Computed values

1. EuHg3 (P63/mmc): r²SCAN average Bader charge of Eu 1.37 e, average Bader charge of Hg -0.46 e
2. Ca₂ZrRuO₆ (#14): r²SCAN average Bader charge of Ca 1.60 e, average Bader charge of Zr 2.60 e, average Bader charge of Ru 1.88 e, average Bader charge of O -1.28 e
3. In₆SnBi₂ (#12): r2SCAN+rVV10 average Bader charge of In 0.12 e, average Bader charge of Sn -0.18 e, average Bader charge of Bi -0.29 e
4. Ca5Sn3S11 (P-1): r2SCAN+rVV10 average Bader charge of Ca 1.56 e, average Bader charge of Sn 1.59 e, average Bader charge of S -1.14 e
5. PrAsTe (Pnma): r2SCAN+rVV10 average Bader charge of Pr 1.68 e, average Bader charge of As -0.61 e, average Bader charge of Te -1.07 e
6. ZrVCo₄ (#216): r²SCAN average Bader charge of Zr 1.49 e, average Bader charge of V 0.79 e, average Bader charge of Co -0.57 e
7. Ba₃ZnMo₂O₉ (#5): r2SCAN+U average Bader charge of Ba 1.60 e, average Bader charge of Zn 1.40 e, average Bader charge of Mo 2.59 e, average Bader charge of O -1.26 e
8. Y₄RuRh₂ (#139): r²SCAN average Bader charge of Y 1.49 e, average Bader charge of Ru -1.98 e, average Bader charge of Rh -1.99 e
9. BaReN3 (C2/c): r²SCAN average Bader charge of Ba 1.58 e, average Bader charge of Re 2.28 e, average Bader charge of N -1.28 e
10. PbIn₂S₄ (#62): r²SCAN average Bader charge of Pb 1.14 e, average Bader charge of In 1.45 e, average Bader charge of S -1.01 e
11. Cs₂CoU₃O₁₂ (#166): r2SCAN+U average Bader charge of Cs 0.91 e, average Bader charge of Co 1.77 e, average Bader charge of U 3.05 e, average Bader charge of O -1.06 e
12. ScPt2Ga (Cmcm): r²SCAN average Bader charge of Sc 1.71 e, average Bader charge of Pt -1.11 e, average Bader charge of Ga 0.50 e
13. YRhZn₃ (#11): r²SCAN average Bader charge of Y 1.68 e, average Bader charge of Rh -1.13 e, average Bader charge of Zn -0.18 e
14. LaCoRhSn₂ (#129): r²SCAN average Bader charge of La 1.55 e, average Bader charge of Co -0.56 e, average Bader charge of Rh -0.80 e, average Bader charge of Sn -0.10 e
15. Rb3Pa2H2O5 (I4/mmm): r²SCAN average Bader charge of Rb 0.82 e, average Bader charge of Pa 2.74 e, average Bader charge of O -1.31 e, average Bader charge of H -0.70 e
16. Cr₄V₂O₉ (#165): r2SCAN+U average Bader charge of Cr 1.86 e, average Bader charge of V 1.96 e, average Bader charge of O -1.26 e